subsurface interstitial S under the stepped Ru(10-15) surface, 1.0 S atoms/nm², most stable site up to 2.15 Å deep
functional: rev-vdW-DF2
remark: a host atom moved far off its site; metastable, as a structure with a displaced host atom lies lower
height of S above the clean surface's top atoms: -2.15 Å
distance from S to the nearest Ru: 2.16 Å
Bader charge of S: -0.40 e